DFT results

At the r2SCAN+U with independent particles and HSE06's gap, at long wavelengths level, BaV3O8 [P21/m] (gap: HSE06, wavelength: 365, thickness: 500) shows a n(0) (IPA) of 2.14 and an IPA birefringence Δn(0) in the static limit of 0.161.

At the DFT (r2SCAN) level, Cd4ZnTe5 [I-4] (temperature: 300) shows a lattice thermal conductivity along [001] at 300 K obtained by solving the BTE with r2SCAN force constants of 4.24 W m-1 K-1.

According to r2SCAN+rVV10, Ba2Au3Zn [Imm2] has a B0 of 50 GPa.

According to DFT (r2SCAN), Ba2Pb3O8 [C2/m] has a heat of formation of -1.69 eV atom⁻¹.

At the DFT (r2SCAN) level, Na8SnO6 [P63cm] shows a B0 of 52 GPa.

At the r2SCAN, for the best-conducting or the mean polarisation level, LaPtGeSi [Cmcm] (remark: above a zero of ε1 at 1.50 eV that is too damped to count) shows an energy of the lowest-lying plasmon mode for the most conducting or the mean polarization of 15.53 eV.

According to HSE06, with r2SCAN's spin-orbit correction, KScW2O8 [P-3m1] has a calculated bandgap of the photodiode absorber of 5.68 eV.

At the DFT (r2SCAN) level, Nb3Mo3AlSn (3-2-12) [R3] shows a surface energy per unit area of 2.47 J/m^2.

According to hybrid DFT (HSE06), Zn3Sn2O7 [Cmc21] has a net spin moment of 0.00 μ_B/atom.

At the DFT (r2SCAN) level, Ca2LaAgF8 [I4/mmm] shows a mean atomic volume of 14.6 A^3/atom.

According to perturbation theory (r2SCAN), CdZn4Se5 [I-4m2] has a high-frequency dielectric constant ε∞ used in the AMSET calculation of 6.4.

At the AMSET without the carriers' screening of phonons (r2SCAN's bands fitted to HSE06's, with spin-orbit coupling) level, CuAlSeS [Cc] (temperature: 600, bands: hse06, carriers: holes, doping: 19) shows a Seebeck coefficient calculated with AMSET at 600 K and a hole concentration of 10¹⁹ cm⁻³ of 417 μV/K, a maximum p-type power factor at 600 K from AMSET of 12.7 μW/(cm K²), a (S²σ)_max for hole doping along the highest-PF axis (AMSET, T = 600 K) of 14.6 μW/(cm K²), a thermoelectric power factor (PF) anisotropy ratio, best/worst axis, with hole doping optimized for the best axis (AMSET, T = 600 K) of 1.3 and a dimensionless figure of merit at 600 K, optimized over hole concentration, for an assumed phonon thermal conductivity of 0.40.

At the hybrid DFT (HSE06) level, Bi2NiO6 [P42/mnm] (remark: with a line 99% as strong at 569 cm⁻¹) shows a position of the strongest IR peak (HSE06) of 419 cm-1.

According to B3LYP, zinc-blende InP [F-43m] has a heat of formation of -0.39 eV atom⁻¹. In the lab, it shows a formation enthalpy of -88.7 kJ/mol, or -0.46 eV/atom (298 K).

According to DFT (r2SCAN), HgCd2Te3 [Cc] has a high-frequency dielectric constant ε∞ (r2SCAN) of 9.34.

At the DFT (r2SCAN) level, BaY3F11 [P-1] shows a net spin moment of 0.00 μ_B/atom.